Computed values

CoPd$_{5}$C$_{2}$ (C2, #5) by DFT (r2SCAN) -> average Co-site bond length (2 nearest neighbors) 1.803 angstrom
Ca8CoNi3 (Pm) by DFT (r2SCAN) -> average Co-site bond length (2 nearest neighbors) 2.243 angstrom